formula	system	theory	remark	NQCC C_Q for Ga-71 [MHz]
low-density a-InGaZnO₄ (ρ = 5.53 g/cm³)	Ga atom (bonded to 4 O; 3.39 Å from the defect) at interstitial H (charge -1; as a hydroxyl; nearest metals Zn at 2.4 Å, Zn at 2.5 Å, Zn at 2.6 Å, In at 3.3 Å and Ga at 3.4 Å)	LAK on r2SCAN geometries	such values missed their lab check; a learned potential made the glass; it may ionize in a larger cell; metals trap two of the electrons, and in HSE06 such forms are almost never as stable as charge +1; includes a lasting rearrangement of the glass	-11.9